DFT results

Task: estimate the r²SCAN result for Mg6Sn2N [Fm-3m].
Answer: ΔE_f -0.4 eV per atom